Simulation summary

- MnCu4Zn15 (space group P4/mmm, tetragonal): r2SCAN+SOC Mn orbital moment for magnetization along the c axis 0.013 μ_B, orbital moment per Mn atom (M ∥ a) 0.010 μ_B
- Mg3ZrPt4 (space group P4/mmm, tetragonal): r2SCAN G-modulus 56.5 GPa, elastic modulus (E) 149 GPa, universal anisotropy index A^U 1.4
- OsOF5 (osmium oxide pentafluoride) (space group Pna2_1, orthorhombic): r2SCAN+rVV10 osmium electric field gradient (Vzz) -6.39 ×10²¹ V/m², EFG asymmetry (Os) 0.03, modulus of the osmium nuclear quadrupole coupling e²Qq/h 133 MHz, frequency of the uppermost Os NQR line 66.5 MHz
- Ba2Sr6RhPt (space group Fm-3m): r2SCAN platinum electric field gradient (Vzz) 0.00 ×10²¹ V/m²
- Ti3VS4 (space group P2/m, monoclinic): r2SCAN+SOC MCA constant 0.037 MJ/m³, magneto-crystalline anisotropy energy E_MCA 0.0070 meV per magnetic atom
- Sc4RuIr (space group P4/mmm, tetragonal): r2SCAN modulus of the iridium nuclear quadrupole coupling e²Qq/h 100 MHz, frequency of the uppermost Ir NQR line 50.0 MHz
- Li2AuCd2 (space group C2/m): r2SCAN EFG asymmetry (Li) 0.02, gold electric field gradient (Vzz) 9.35 ×10²¹ V/m², EFG asymmetry (Au) 0.00
- Sr2Zn2Sb2O (space group P6_3/mmc, hexagonal): r2SCAN+SOC (remark: The undoped crystal's own electrons and holes change the coefficient by 10 μV/K or more up to 10¹⁸ per cm³ at 900 K, and the second set's often at heavier doping and lower temperature too. Those values hang on the gap, and on giving electrons and holes the same relaxation time. r2SCAN usually makes a gap too narrow. HSE06 gives these bands a gap of 0.94 eV) Sc (undoped, 600 K) -296 uV/K
- CrCo2Ir (space group Cmcm, orthorhombic): r2SCAN+SOC Cr orbital moment for magnetization along the c axis 0.009 μ_B, Ir orbital moment for magnetization along the c axis 0.108 μ_B, orbital moment per Ir atom (M ∥ a) 0.123 μ_B
- Hf4AuPN2 (space group P-6m2): r2SCAN gold electric field gradient (Vzz) -57.3 ×10²¹ V/m², EFG asymmetry (Au) 0.00, modulus of the gold nuclear quadrupole coupling e²Qq/h 758 MHz, frequency of the uppermost Au NQR line 379 MHz
- GaSb channel with an a-Al0.8Y0.2O1.5 dielectric: r2SCAN (remark: a learned potential made the glass; this method failed its lab check) gate insulator density ρ_ins 3.554 g cm⁻³, ion-clamped dielectric constant of the insulator 2.969
- rhombohedral LaAlO3 (space group R-3c), F on O's site next to Hf on Al's site: HSE06 transition level ε(+2/+1) measured from the VBM 5.32 eV, transition level ε(+2/+1) measured down from the CBM 0.14 eV
- La5Au2Sb (space group I4/mcm, tetragonal), Mössbauer signal from 197Au nuclei: r2SCAN Au quadrupole splitting 0.82 mm/s, gold electric field gradient (Vzz) 7.38 ×10²¹ V/m², EFG asymmetry (Au) 0.56
- KNb3O8 (potassium triniobate) (space group Cmcm, orthorhombic), O-site vacancy, 8f site at (0, 0.3, 0.59), most favorable growth conditions for the defect: r2SCAN with HSE06 band edges (remark: further charges may be stable) energy of defect formation with the Fermi level at the gap centre -0.87 eV
- SrBOF3 (space group P21/c): r2SCAN Fröhlich α (holes) 16.3
- hcp lutetium: B3LYP magnetic moment per atom 0.58 μB per atom
- PtAlIrO6 (space group P-31c, trigonal): r2SCAN modulus of the iridium nuclear quadrupole coupling e²Qq/h 333 MHz, frequency of the uppermost Ir NQR line 167 MHz
- La4IrPt (space group C2/c, monoclinic), Mössbauer signal from 193Ir nuclei: r2SCAN Ir quadrupole splitting -5.44 mm/s, iridium electric field gradient (Vzz) -33.2 ×10²¹ V/m², EFG asymmetry (Ir) 0.62
- Cr2MnNi9 (space group P4/mmm, tetragonal): r2SCAN+SOC Cr orbital moment for magnetization along the c axis 0.015 μ_B, Mn orbital moment for magnetization along the c axis 0.015 μ_B, orbital moment per Cr atom (M ∥ a) 0.014 μ_B, orbital moment per Mn atom (M ∥ a) 0.014 μ_B
- TlMnGaF6 (space group P312, trigonal): r2SCAN+SOC MCA constant -0.0068 MJ/m³, magneto-crystalline anisotropy energy E_MCA -0.0064 meV per magnetic atom
- wurtzite mercury selenide (space group P6_3mc, hexagonal): r2SCAN+rVV10 mercury electric field gradient (Vzz) 0.60 ×10²¹ V/m², EFG asymmetry (Hg) 0.00, modulus of the mercury nuclear quadrupole coupling e²Qq/h 5.59 MHz, frequency of the uppermost Hg NQR line 2.79 MHz
- C34H44 (space group P-1): r2SCAN+rVV10 shifted to the HSE06 gap 589 nm absorption coefficient due to k-conserving transitions 4.9 per μm
- AgZn2GaO4 (space group I-42m), Al on Zn's site, in equilibrium with the phases into which the crystal would decompose: r2SCAN with HSE06 band edges (remark: further charges may be stable) E_f(q = +1, EF = E_VBM) -0.32 eV
- In2MoO6 (space group P4_2/mnm, tetragonal): r2SCAN+SOC (remark: The undoped crystal's own electrons and holes change the coefficient by 10 μV/K or more up to 10¹⁸ per cm³ at 900 K, and the second set's often at heavier doping and lower temperature too. Those values hang on the gap, and on giving electrons and holes the same relaxation time. r2SCAN usually makes a gap too narrow. HSE06 gives these bands a gap of 2.32 eV) Seebeck coefficient along a at zero doping and T = 600 K -350 uV/K, Sc (undoped, 600 K) -936 uV/K